Formula & Space group & System & Method & Remark & Result \\
\hline
H3PO4-induced splitting of Hf(OH)2F-OHf(OH)3 (HfO2 model cluster) at its Hf–O bond under aqueous conditions & - & microsolvated by 3 extra waters, 1 mol/L etchant, metal binds the entering ligand first & ωB97M-V/C-PCM//B3LYP-D4 & this method missed its lab check; includes the metal's uptake of water; the metal may hold too few waters; forms with a further bridge, which can be much lower, were left out & Gibbs energy of the product complex relative to the separated reactants (25 °C) -164.5 kJ/mol \\
ordered Hf0.5Zr0.5O2 & No. 7 & V_O-La_Hf complex, polar orthorhombic phase, Hf and Zr in alternate (001) planes, charge -2, spin 1/2, on the O site with 2 Hf and 1 Zr at a mean 2.11 Å, about C1 symmetry, nucleus: Zr with 7 O at 2.00 to 2.29 Å, with the most spin & HSE & not checked against measurements & quadrupole coupling eQVzz/h of ⁹¹Zr -30.5 MHz; field-gradient asymmetry η 0.82 \\
Ge4SeS3 & P-1 & Zr on Ge's site, an ordered alloy, on the 2i site with 2 S + 1 Se neighbours at a mean 2.48 Å, with the pure elements as reservoirs & rev-vdW-DF2 with HSE06 band edges & not checked against measurements & formation energy with Fermi level in mid gap -1.31 eV; most stable charge with Fermi level in mid gap 1 e \\
near-interface V_O–H defect in the m-HfO2(001)/a-SiO2 stack & - & interface 2, 0.5 Å deep in the monoclinic HfO2 & r²SCAN & one site in one model; includes a wider rearrangement of the stack; not checked against measurements & binding energy (positive if bound) relative to interstitial H 3.2 Å into the amorphous SiO2 (Fermi level at mid-gap of monoclinic HfO2) 0.45 eV \\
zinc blende ZnTe & - & point defect Sb_Zn, M_tot = 0 μ_B at q = +1, M_tot = 1 μ_B at q = 0 & DD-r²SCAN & - & transition level above valence band (+1/0) 1.39 eV; transition level below conduction band (+1/0) 1.10 eV \\
untwisted (0°) GaS bilayer with AbbA BccB interlayer registry & - & under -2% biaxial strain, stacking listed bottom to top, anions in uppercase & optB86b-vdW & not checked against measurements & valence band maximum relative to the vacuum above -6.251 eV; conduction band minimum relative to the vacuum above -3.972 eV \\
amorphous SiO2 surface with a coverage of 4.1 OH/nm² & - & etch step (*O)SiF3 + CHF3(g) → *OCHF2 + SiF4(g) (CHF3 breaking the last Si-O back bond; once the site has reacted with 2 HF), initial coordination shell of the reacting Si: 3 F at 1.56, 1.57 and 1.57 Å plus 1 O at 1.60 Å, scissile bond 1.60 Å, supercell area 1.45 nm² & HSE06-D3(BJ)//r²SCAN+rVV10 & r2SCAN+rVV10 missed its lab check on barriers; one patch of a glass that a learned potential made; one site of one small amorphous model; the saddle may be that of another motion; the surface is metastable, as it has a lower form & activation barrier (from the adsorbed state) 2.22 eV; transition-state energy (relative to the separated reactants) 1.98 eV; reverse barrier (from the adsorbed products) 2.01 eV; overall barrier (largest rise from any state to a later one, desorption included) 2.22 eV \\
zinc blende ZnS & No. 216 & vanadium on the Zn site & r²SCAN with HSE06 band edges & a further charge may be stable; this method missed its lab check & highest stable charge 1 e; lowest stable charge 0.00 e \\
Si44O66 model of amorphous SiOₓ with x = 1.5 & - & one HF molecule, site of lowest insertion energy in one supercell, nearest atom of the unperturbed glass 2.42 Å from its center, tightest contact H–O 1.48 Å, thermal motion neglected & r²SCAN+rVV10 & the glass is a bond-switching model & harmonic wavenumber of the guest with the glass held still (highest mode) 2890 cm-1; harmonic wavenumber of the guest with the glass held still (2nd highest mode) 980 cm-1; harmonic wavenumber of the guest with the glass held still (3rd highest mode) 810 cm-1; harmonic wavenumber of the guest with the glass held still (4th highest mode) 310 cm-1; harmonic wavenumber of the guest with the glass held still (5th highest mode) 170 cm-1; harmonic wavenumber of the guest with the glass held still (6th highest mode) 120 cm-1 \\
aqueous reaction H3PO4 + C6H10O3Si2 (SMILES O[Si](O)(O[SiH3])c1ccccc1) → C6H9O6PSi (SMILES O=P(O)(O)O[Si](O)(O)c1ccccc1) + SiH3(OH) & - & solutes in molecular (undissociated) form, 1 M in pure water, implicit solvation only & ωB97M-V/C-PCM//B3LYP-D4 & checked against only a few measurements & Gibbs energy of reaction at 25 °C 12.2 kJ/mol \\
MoSi2 & No. 139 & disorder due to antisite defects, Bragg–Williams order parameter 0.50, with 1 for perfect order and 0 for complete disorder, initialized ferromagnetically & GGA-PBEsol & the lattice partly rebuilt itself on relaxing; a cell changed shape, which a film might not allow; relaxed without spin & typical distance from Mo to the nearest Mo 2.88 Å; typical distance from Mo to the nearest Si 2.48 Å; typical distance from Si to the nearest Si 2.47 Å \\
the reaction Ru(CH2CHCHCH2)(PhEt)* → Ru(CH2CHCHCH2)* + PhEt* on Ru(0001) precovered with 7.5 O per nm² & - & 1.59 nm² cell, PhEt: ethylbenzene & harmonic transition-state theory on rev-vdW-DF2 & this method missed its lab check on clean surfaces' barriers; an adsorbate's ring lies on the surface, and has nearly left its metal; an adsorbed state may be short-lived; the saddle is mainly another motion than the bond's breaking; may be too fast, as any rise to the separated fragments isn't counted & log10 of the forward rate constant in s⁻¹ (200 °C) 12.5; log10 of the forward rate constant in s⁻¹ (300 °C) 12.6; log10 of the forward rate constant in s⁻¹ (400 °C) 12.7 \\
m-ZrO2 & - & O_i-Ti_Zr complex, charge -1, spin 1/2, about C1 symmetry, nucleus: Zr with 8 O at 2.07 to 2.35 Å, 2.13 Å from the atom with the most spin & HSE & this charge is never the stable one; the isotropic part lacks core polarization & axial ⁹¹Zr hyperfine coupling b (A∥ = a + 2b) 0.39 MHz \\
fcc Al Σ5 (310)[001] symmetric tilt grain boundary with Ti segregant & - & solute concentration per unit boundary area: 0.99 nm⁻² & r²SCAN & this method missed its lab check & segregation energy from its most stable site in bulk Al (negative if bound) (most stable site) -0.12 eV \\
surface reaction SiCl4_ad → SiCl3_ad + Cl_ad on Si-terminated NbSi2(10-12) in the presence of 16.3 coadsorbed F per nm² & - & slab cell with a surface area of 1.53 nm² & harmonic transition-state theory on rev-vdW-DF2 & this method missed its lab check on clean surfaces' barriers; the surface itself rearranges; the layer rearranges into a lower form than its reference; the layer has a lower arrangement that the search missed; the barrier may be too high, as the path starts above the reactants' lowest state; counts from the reactant's rearranged layer; the top may be too high, as its layer is in a higher form than the reactant's; may include a further rebuilding of the surface; may be too fast, as any rise to the separated fragments isn't counted & log10 of the forward rate constant in s⁻¹ (200 °C) -24.3; log10 of the forward rate constant in s⁻¹ (300 °C) -18.1; log10 of the forward rate constant in s⁻¹ (400 °C) -13.7 \\
Ti5Si3 & P63/mcm & Nb on Si's site & RPBE on r²SCAN geometries & not checked against measurements & solution energy (against bulk Nb and bulk Si) 3.38 eV \\